{"compound": "tetragonal Na₂NiNpO₆", "space_group": "I4/mmm", "method": "r2SCAN+U", "Ni–O nearest-neighbor distance [Å]": 1.87, "Np–O nearest-neighbor distance [Å]": 1.93, "Na–O nearest-neighbor distance [Å]": 2.75}
{"compound": "Ag3AuIn8", "space_group": "Pm-3m", "method": "r²SCAN", "elastic tensor component C11 [GPa]": 76.7, "elastic tensor component C12 [GPa]": 47.7, "elastic tensor component C44 [GPa]": 23.3}
{"compound": "cubic BaSr₃Au", "space_group": "Pm3̄m", "method": "r²SCAN", "400–700 nm absorption cross section per volume of a sphere in water in the small-particle limit [μm²/μm³]": 48, "700–1350 nm absorption cross section per volume of a sphere in water in the small-particle limit [μm²/μm³]": 8.8}
{"compound": "C8H9BCuF6N4", "space_group": "P4/nbm", "method": "r2SCAN+rVV10", "⟨q_Bader⟩(Cu) [e]": 1.22, "⟨q_Bader⟩(B) [e]": 2.51, "⟨q_Bader⟩(C) [e]": 0.57, "⟨q_Bader⟩(N) [e]": -1.31, "⟨q_Bader⟩(H) [e]": 0.23, "⟨q_Bader⟩(F) [e]": -0.85}
{"compound": "trigonal EuMn₂As₂", "space_group": "P3̄m1", "method": "r²SCAN", "plasma frequency [eV]": 0.74, "v_F,rms [×10⁵ m/s]": 1.86, "resistivity–mean free path product (ρλ) [×10⁻¹⁶ Ω m²]": 175, "minimum unscreened plasma frequency [eV]": 0.59, "largest intraband plasma frequency [eV]": 0.80, "ρ_0λ along the best axis [×10⁻¹⁶ Ω m²]": 152}
{"compound": "Ag3ZnF8", "space_group": "Cm", "method": "HSE06", "computed energy gap [eV]": 2.25}
{"compound": "Ba₅Mn₃O₁₂Cl apatite", "method": "r2SCAN+U", "barium 5p occupation number per atom": 5.9, "occupied Ba 5p band center relative to the valence band maximum [eV]": -11.18, "manganese 3d occupation number per atom": 4.8, "occupied Mn 3d band center relative to the valence band maximum [eV]": -4.30, "chlorine 3p occupation number per atom": 5.8, "occupied Cl 3p band center relative to the valence band maximum [eV]": -2.78}
{"compound": "hexagonal In", "space_group": "P6₃/mmc", "method": "r²SCAN", "indium 5s occupation number per atom": 1.3, "mean energy of the filled indium 5s states measured from the Fermi level [eV]": -4.44, "indium 5p occupation number per atom": 1.7, "mean energy of the filled indium 5p states measured from the Fermi level [eV]": -3.60}